compound	space group	case	functional	remark	result
reaction AlH(CH₃)₂* → Al(CH₃)₂* + H* on Al-terminated Al₃Ta(110) precovered with 8.6 CH₃O per nm²	-	surface cell area 1.4 nm²	harmonic transition-state theory on r²SCAN+rVV10//rev-vdW-DF2	the same calculation in rev-vdW-DF2 missed its lab check on clean surfaces' barriers; the layer has a lower arrangement that the search missed; the surface itself rearranges; the layer rearranges into a higher form than its reference, and a lower one may exist; the barrier may be too low, as DFT didn't follow the whole path; any barrier to entering the layer is left out	log10 of the unblocked reaction probability per gas-surface encounter at 300 °C (no blocking by the layer) -7.7
Hf₀.₅Zr₀.₅O₂ (orthorhombic, (100) orientation) on SiO₂ (amorphous)	-	O atom (bonded to 2 Hf at 2.00 to 2.26 Å and 2 Zr at 2.22 to 2.28 Å; 3.2 Å from the defect's centre; 2.4 Å into the orthorhombic Hf0.5Zr0.5O2 from the interface) at an O vacancy with added F (charge +1; 0.4 Å into the orthorhombic Hf0.5Zr0.5O2 from the interface) in a stack	HSE06 ΔSCF	atoms' shifts narrowly missed their lab check; one small model of the interface; the alloy is an ordered stand-in	O 1s core-level shift (CLS) referenced to the same atom in the defect-free cell 0.62 eV
Si-I	-	N_Si–S_Si center, charge 0, spin 1/2, about C3v symmetry, nucleus: S with 3 Si at 2.31 Å, part of the defect, 2.31 Å from the atom with the most spin	r²SCAN on HSE06 geometries	the cell is far too small for this state; sensitive to the k-mesh; the isotropic part lacks core polarization	isotropic ³³S hyperfine constant 129 MHz; ³³S axial hyperfine coupling constant b (where A∥ = a + 2b) 1.44 MHz
gaseous NbCl5(NCMe)	-	name: (acetonitrile)pentachloroniobium	ωB97M-V without VV10//ωB97X-D3(BJ)	-	magnitude of the dipole moment 7.39 D
monoclinic HfO2	P21/c	Lu on Hf's site next to Zr on Hf's site, charge +1, spin 1, about C1 symmetry, nucleus: Lu with 7 O at 2.13 to 2.43 Å, part of the defect, 2.25 Å from the atom with the most spin	r²SCAN on HSE06 geometries	the isotropic part lacks core polarization	isotropic ¹⁷⁵Lu hyperfine coupling a -10.3 MHz; anisotropic ¹⁷⁵Lu hyperfine constant b (A∥ = a + 2b) 4.15 MHz
2H-stacked MoS₂ (P63/mmc) in which phosphorus substitutes for 1.56% of the sulfur atoms (impurity density 5.8×10²⁰ cm⁻³)	-	bulk layered structure, periodically repeated neutral impurities, r2SCAN+rVV10 lattice of the pure host, spin-orbit coupling not included	r²SCAN on r²SCAN+rVV10 geometries	not checked against measurements	computed band gap Eg of the undoped host 1.030 eV
N1 W2	No. 141	vanadium interstitial	DFT-r2SCAN	-	q_Bader(V) 0.64 e; V magnetic moment 0 Bohr magnetons; relaxation volume ΔV_rel 19.7 Å^3; d_min(V-N) 2.11 Å; d_min(V-W) 2.21 Å
N at the coincidence interface of Cu(111) with Al-terminated wurtzite AlN(0001)	-	one solute atom per 0.72 nm², matched at 13:9 surface cells, rotated by 13.9°, AlN strained by -2.2% and -2.2%	RPBE	the same calculation in r2SCAN missed its lab check; an idealized interface, with no sites tried inside the AlN; the conductor would break within itself first	Δ(2γ_int) per solute atom in the Rice-Wang model, solute on the Cu fracture surface (negative = embrittling) 0.93 eV
unmodified rhodium (111)	-	ordered monolayer of the alkyne C20H38 (R-C≡CH → RCC* + ½ H2, R = octadecyl), areal density 5.36 nm⁻², 1-molecule supercell	optB88-vdW on rev-vdW-DF2 geometries	not checked against measurements; noisy by about 0.05 eV	work function of the unfunctionalized surface 5.46 eV
wet-etch step in which aqueous OH⁻ breaks the Ge-Si bond of the SiGe cluster model Ge(SiH₃)(OH)₂-SiH₃	-	1 explicit waters beyond the reactants, c(etchant) = 1 mol/L, associative	LC-ωPBE-D3(BJ)/SMD//B3LYP-D4	this method missed its lab check; the change with temperature is unreliable; with so few waters the barrier may be far off; ωB97M-V's barriers for Ge and SiGe are far above those from measured etch rates	log10 of the Eyring rate constant per bond (s⁻¹) at 80 °C and 1 M etchant 2.1
interstitial O atom in the vicinity of the SiO₂/Si₃N₄ interface	-	amorphous SiO₂ layer, 3.0 Å away from interface 1, bonded to 2 silicon atom(s) when the charge is 0 and 2 when it is -2	DFT-HSE06	one site in one model	total spin magnetic moment (q = -2) 0.00 Bohr magnetons; d(O–Si), shortest bond of the O atom, q = -2 1.585 Å; IAO partial charge on O (charge state -2) -0.93 e
2H-WS₂:Se (P63/mmc, 6.25% S-site substitution, [Se] = 2.3×10²¹ cm⁻³)	-	bulk layered structure, periodically repeated neutral impurities, r2SCAN+rVV10 lattice of the pure host, spin-orbit coupling not included	TASK on r²SCAN+rVV10 geometries	not checked against measurements	zone-folding-corrected conduction-band group velocity relative to the undoped band's, at the Fermi level that one electron per dopant would give 1.05; spectral weight of the unfolded conduction band at the level corresponding to one electron per dopant 98 %; selenium admixture in the conduction band at the level reached if each dopant gave one electron 2.6 %; replaced-atom character of the undoped conduction band at the energy corresponding to a filling of one electron per dopant 2.6 %
amorphous In-Zn oxide (In:Zn = 2:1)	-	In atom (bonded to 5 O; to 4 O without the defect; 2.59 Å from the defect) at an O vacancy holding two H (charge +2; as one H on metal and a hydroxyl; the missing O was bonded to 2 In and 2 Zn; nearest metals Zn at 2.2 Å, In at 2.2 Å, Zn at 2.3 Å, In at 2.6 Å and In at 2.9 Å)	DFT-r2SCAN	not checked against measurements; a learned potential made the glass; includes a lasting rearrangement of the glass; without the cell's charged background, about 0.2 eV higher per unit of positive charge; with the core hole its sign may differ	initial-state contribution to the In 1s binding energy shift from the average over In atoms in the defect-free film 0.38 eV; defect-induced initial-state shift in the In 1s binding energy of the same atom 0.10 eV
amorphous mixed oxide of indium, gallium and zinc in the atomic proportions 10:1:1	-	undefected	r²SCAN with semicore states	such values missed their lab check; a learned potential made the glass	mean size of the quadrupole coupling C_Q of ⁶⁷Zn, highest of 7 quenched samples 28.2 MHz; sample-to-sample 1σ of the mean ⁶⁷Zn quadrupolar coupling strength C_Q, 7 quenched samples 4.4 MHz; mean size of the quadrupole coupling C_Q of ⁷¹Ga, mean over 7 quenched samples 15.9 MHz; mean size of the quadrupole coupling C_Q of ⁷¹Ga, lowest of 7 quenched samples 12.9 MHz; mean size of the quadrupole coupling C_Q of ⁷¹Ga, highest of 7 quenched samples 18.3 MHz; 1σ quench-to-quench scatter of the mean absolute C_Q of ⁷¹Ga (7 quenched samples) 2.2 MHz
amorphous mixed oxide of indium, gallium and zinc in the atomic proportions 2:1:3	-	O atom (bonded to 1 In and 3 Zn; 2.45 Å from the defect) at an O vacancy with one H 3.7 Å away (charge +1; as H on metal; the missing O was bonded to 3 In and 2 Zn; the metals nearest to the vacant site are Zn at 2.2 Å, In at 2.2 Å, In at 2.3 Å, In at 2.5 Å and Zn at 2.5 Å)	DFT-r2SCAN	such values missed their lab check; a learned potential made the glass	nuclear quadrupole coupling constant C_Q of ¹⁷O -1.94 MHz; electric-field-gradient (EFG) asymmetry η 0.63
Nb_Co in CoAl(110) (Al/Co-terminated, site depth 0.2 Å)	-	-	RPBE on rescaled rev-vdW-DF2 geometries	the same calculation in rev-vdW-DF2 missed its lab check on pure metals	Nb-for-Co substitutional energy E_subst (reference states: pure solid Nb, pure ferromagnetic solid Co) 1.23 eV; segregation energy relative to the equivalent site 4.1 Å below the surface (negative if this site is favored) -1.29 eV